First-principles data

According to r2SCAN meta-GGA, intermetallic Nb₂Mn₃Pt in P6₃/mmc has a V/N of 14 Å³/atom.